Calculated properties

Within PBE, Co6Sn4C (space group P6_3/mmc, no. 194) is found to have a V/N of 14.5 Å³/atom.